r2SCAN+rVV10 gives CaCs₇F₂₃Te₅ (P-1) a K_0 of 14 GPa.
r²SCAN gives RbS₃Sb (P2₁) a cell volume per atom of 31 A^3/atom.
r²SCAN predicts that NaGdSi2N4 (I-4) (remark: the magnetic order is undecided) has a magnetic moment of 0.9 μ_B/atom.
r²SCAN predicts that Ag₂Ba₄O (P2₁/m) has a cell volume per atom of 40 A^3/atom.
r²SCAN predicts that Be₅Ru (F-43m) has a mass density of 4.63 g/cm^3, a decomposition energy (negative if stable) of 93 meV atom⁻¹, an E_coh per atom of 4.43 eV per atom and a Fermi-level density of states of 0.52 per eV per atom.
r²SCAN predicts that C₈Hf₄MgNb₆Pb₄ (P2/m) has a K_0 of 129 GPa.
G₀W₀@r2SCAN (with r2SCAN's spin-orbit coupling added) predicts that orthorhombic O₆Ta₂Zn has a computed lowest direct energy gap at the G0W0 level including spin–orbit interaction of 5.21 eV and a computed offset of the smallest direct gap above the band gap in G0W0 with SOC of 0.00 eV.
r2SCAN+rVV10 predicts that Mg2ZnO3 (Immm) has a modulus of rigidity of 113 GPa and an elastic modulus (E) of 281 GPa.
HSE06 predicts that BaAs2 (P21/c) has a computed minimum direct energy gap of 1.03 eV.
r²SCAN predicts that the (10-14) surface of ZrFe3 (R-3m) has a surface energy per unit area of 2.5 J/m2.
PBEsol predicts that the (221) surface of Ti6InGa (Pm-3) has a vacuum work function of 3.8 eV.
r²SCAN predicts that AlIrReTa (F-43m) has a mass density of 16.19 g/cm^3, an E_coh per atom of 7.22 eV per atom and a Fermi-level density of states of 0.029 per eV per atom.
r2SCAN+U predicts that LiMg₇O₃₂PV₁₅ (P1) has a modulus of rigidity of 70 GPa and an elastic modulus (E) of 186 GPa.
r2SCAN+rVV10 predicts that Ba₂N₂Nd (R-3m) (remark: 4f moments left out) has a 2D magnetization M_2D of a freestanding layer of 0 μB per nm².
r²SCAN predicts that Al₄Nb₃O₁₄ (P-1) has a mass density of 4.82 g/cm^3, a decomposition energy (negative if stable) of 73 meV atom⁻¹ and an E_coh per atom of 6.47 eV per atom.
HSE06 gives Al₈Cl₈O₇ (Cmm2) a computed E_gap of 4.8 eV.
r²SCAN gives Ta₂Zr (I4/mmm) a magnetic moment of 0.0 μ_B/atom.
QSGW with the vertex predicts that C₁₂CuN₁₂Na₁₁O₁₂ (C2) has a bandgap E_g (QSGW + vertex) of 6.21 eV.
r²SCAN gives AlGe₅Y₁₀ (Amm2) a mass density of 5.18 g/cm^3, a decomposition energy (negative if stable) of 5 meV atom⁻¹, an E_coh per atom of 4.84 eV per atom and a Fermi-level density of states of 0.49 per eV per atom.
HSE06 predicts that TlMgF3 (P63/mmc) has a computed minimum direct energy gap of 5.85 eV.
r2SCAN+rVV10 predicts that Be₈Hg₃₀Se₄₀SnTc (P1) (remark: the magnetic order is undecided) has a largest atomic magnetic moment of 3.29 μ_B, a μ_0M_s of 0.03 T and an energy of the lowest non-ferromagnetic order relative to the ferromagnetic state of 0.0 meV per magnetic atom.
r²SCAN gives RhAuSn2 (P-3m1) a cell volume per atom of 21 A^3/atom.
r²SCAN predicts that a (010) slab of Al₂Fe₂Ge (C2/m) has a surface energy per unit area of 1.5 J/m2.
r2SCAN with the RPA's correction predicts that the neutral O vacancy (V(O)) in Li₂MgO₄Zr (Imm2) has an oxygen vacancy energy E_vac with the random-phase approximation (RPA) correction of 7.29 eV.
G₀W₀@r2SCAN predicts that AcLaO₄ (C2/m) has a bandgap calculated with G0W0 of 5.96 eV.
HSE06 predicts that VS2 (P-62c) has a computed E_gap of 0.8 eV.
the study of doping limits (r2SCAN, against HSE06's band edges) predicts that Li₂S₂Se₂SnZn (Pc) has a p-type doping limit above the VBM of 0.81 eV, an n-type pinning energy below the CBM of 0.94 eV and a min(n-type doping limit below CBM, p-type doping limit above VBM) of 0.81 eV.
HSE06 gives Mg4TeSe3 (R3m) a computed minimum direct energy gap of 2.46 eV and a computed band gap including spin-orbit coupling of 2.16 eV.
r2SCAN+rVV10 gives FeN₂Sr (P-1) a heat of formation of -0.6 eV per atom.
r²SCAN predicts that Au₂BaSe₄Sn (I222) has a cell volume per atom of 30 A^3/atom.
RPBE predicts that the (10-10) surface of θ-TaN (P-6m2) (remark: on the Ta side of (10−10), nearest to Ta) has a RPBE activation energy for N₂ dissociation from the gas phase of 0.17 eV.
r²SCAN predicts that Fe₂SbTe₃ (P2₁) has a magnetic moment of 0.0 μ_B/atom.